## niobium vanadium molybdenum silicide NbVMo8Si6 in C2, neutral silicon vacancy (Vac_Si) (next to 8 Mo, 1 Nb and 1 V), 32-atom simulation cell, with respect to the elemental phases
HSE06 results
remark: doubtful: it includes the strain energy of another functional's geometry
E_form: 3.5 eV

## barium rhodium oxide Ba4RhO6 in I4/mmm, neutral oxygen vacancy (V_O) (next to 1 Rh), 33-atom simulation cell, with respect to the elemental phases
r²SCAN results
E_form: 2.8 eV

## ordered IrGa0.75Al0.25 in P4/mmm, neutral interstitial hydrogen (H_i), 32-atom simulation cell, with respect to the elemental phases
MACE-MPA-0 (machine-learned potential) results
E_form: 1.0 eV

## ordered Sn0.5Si1.5GeC in Fmm2, neutral interstitial lithium (Li_i), 32-atom simulation cell, with respect to the elemental phases
rev-vdW-DF2 results
remark: doubtful: it includes the strain energy of another functional's geometry
E_form: 0.0 eV

## SrRu2SiP in I4mm, neutral strontium vacancy (V_Sr), 25-atom simulation cell, with respect to the elemental phases
HSE06 results
remark: doubtful: it includes the strain energy of another functional's geometry
E_form: 4.0 eV

## sodium lanthanum thallium iodide Na2LaTlI6 in R3, neutral sodium vacancy (V_Na) (site 2 of 2), 30-atom simulation cell, with respect to the elemental phases
r²SCAN results
E_form: 3.6 eV

## intermetallic Nb3Ru4Al in P4/mmm, neutral aluminum-on-niobium antisite (Al_Nb) (14-fold site), 32-atom simulation cell, with respect to the elemental phases
PET-OMAD-S (machine-learned potential) results
E_form: -1.7 eV

## intermetallic Ta7Cr in R-3m, neutral tantalum vacancy (V_Ta) (site 1 of 3), 32-atom cell, Cr-rich growth conditions
PBEsol results
E_form: 3.5 eV

## barium palladium selenide Ba2PdSe in R-3m, neutral palladium-on-selenium antisite (Pd_Se), 28-atom simulation cell, with respect to the elemental phases
SevenNet-l3i5 (machine-learned potential) results
E_form: 3.5 eV

## barium copper silicide BaCu2Si in R-3m, neutral copper vacancy (V_Cu), 32-atom simulation cell, with respect to the elemental phases
HSE06 results
remark: doubtful: it includes the strain energy of another functional's geometry
E_form: 0.7 eV

## intermetallic Zr2AuAg in P4/mmm, neutral zirconium vacancy (V_Zr), 32-atom simulation cell, with respect to the elemental phases
r²SCAN results
E_form: 1.7 eV

## intermetallic Ba8Pd3Cu in R-3m, neutral palladium self-interstitial (Pd_i), 24-atom simulation cell, with respect to the elemental phases
r²SCAN results
E_form: -1.0 eV